Simulation summary

1. rhombohedral In5N2AsSb2 in R3m, No. 160: DFT (r2SCAN) density of electronic states g(E) within roughly 0.2 eV on either side of the Fermi level 0.160 states/eV per atom
2. rhombohedral In5NAs3Sb in R3m, No. 160: BEEF-vdW density of electronic states g(E) within roughly 0.2 eV on either side of the Fermi level 0.106 states/eV per atom
3. Ti5Cu3 in P-4m2: WC density of electronic states g(E) within roughly 0.2 eV on either side of the Fermi level 1.226 states/eV per atom, electron spin polarization in an energy window around E_F 12.16 %, maximum spin magnetic moment on a single atom 0.335 Bohr magnetons
4. tetragonal Y-In-Cu compound Y2InCu3 in P4mm, No. 99, on the lattice of Y2AgCu3: DFT-PBEsol density of electronic states g(E) within roughly 0.2 eV on either side of the Fermi level 0.492 states/eV per atom, Drude plasma energy ħω_p averaged over directions 3.897 eV, ħω_p,ab 4.276 eV, Drude plasma energy ħω_p along the c axis 2.999 eV, mean ρ_0 × λ over crystal directions 15.25 10⁻¹⁶ Ω m², (ρλ)_ab 12.62 10⁻¹⁶ Ω m²
5. tetragonal V-Au compound V3Au2 in I4/mmm, No. 139, on the lattice of Ta3Au2: DFT-PBEsol density of electronic states g(E) within roughly 0.2 eV on either side of the Fermi level 0.997 states/eV per atom, electron spin polarization in an energy window around E_F -2.42 %, maximum spin magnetic moment on a single atom 0.518 Bohr magnetons
6. cubic La3AlO (lanthanum aluminum oxide) in Pm-3m, No. 221: PBEsol+D3(BJ) density of electronic states g(E) within roughly 0.2 eV on either side of the Fermi level 0.611 states/eV per atom
7. cubic Au-In compound Au3In in Pm-3m, No. 221, on the lattice of Pd3In: M06-SX density of electronic states g(E) within roughly 0.2 eV on either side of the Fermi level 0.214 states/eV per atom, mean Fermi speed 16.82 10⁵ m/s
8. MgLa2 in C2/c: AM05 density of electronic states g(E) within roughly 0.2 eV on either side of the Fermi level 1.191 states/eV per atom
9. hexagonal Sc3Al4Ge2 (scandium aluminum germanide) in P-62m, No. 189, on the lattice of Y3Al4Ge2: LAK density of electronic states g(E) within roughly 0.2 eV on either side of the Fermi level 0.563 states/eV per atom
10. tetragonal Ba2IrO4 (barium iridium oxide) in I4/mmm, No. 139, -1% uniaxial strain along [110]: DFT-PBEsol density of electronic states g(E) within roughly 0.2 eV on either side of the Fermi level 0.506 states/eV per atom, strain energy E_s 0.781 meV per atom, uniaxial stress σ (positive in tension) -1.726 GPa
11. Sn2Se3 in R-3m, on the lattice of Sn2Te3: DFT (LDA) (remark: doubtful) density of electronic states g(E) within roughly 0.2 eV on either side of the Fermi level 0.304 states/eV per atom
12. Mg2ScSn in P4/mmm: SG4 density of electronic states g(E) within roughly 0.2 eV on either side of the Fermi level 0.373 states/eV per atom, mean Fermi speed 6.452 10⁵ m/s
13. monoclinic Mg2La2Ag3AuIn2 in C2, No. 5, on the lattice of Mg2La2Ag3AuAl2: TM density of electronic states g(E) within roughly 0.2 eV on either side of the Fermi level 0.709 states/eV per atom
14. antiperovskite Ni3ZnC, +1.6% biaxial strain in the (001) plane, other dimensions held: DFT-PBEsol density of electronic states g(E) within roughly 0.2 eV on either side of the Fermi level 0.963 states/eV per atom, strain energy E_s 8.310 meV per atom, mean in-plane stress σ_∥ (positive = tensile) 7.685 GPa
15. orthorhombic RbVTe3 (rubidium vanadium telluride) in C2221, No. 20, on the lattice of CsVTe3: DFT (r2SCAN) (remark: doubtful) density of electronic states g(E) within roughly 0.2 eV on either side of the Fermi level 0.256 states/eV per atom
16. cubic Ti3Ge (titanium germanide) in Pm-3n, No. 223, on the lattice of Ti3Sn: revTPSS density of electronic states g(E) within roughly 0.2 eV on either side of the Fermi level 1.605 states/eV per atom, electron spin polarization in an energy window around E_F 10.22 %, maximum spin magnetic moment on a single atom 0.206 Bohr magnetons